Simulation summary

When the (0 1 0) facet of YPtAl (Pnma) (6.6 Å thick film) is calculated with PBEsol, the surface energy is 1.64 J/m².
When the (0 1 0) facet of HfPd6Zn5 (Cmmm) (18.1 Å thick film) is calculated with vdW-DF3-opt1 (remark: doubtful: it includes the strain energy of another functional's geometry), the surface energy is 1.66 J/m².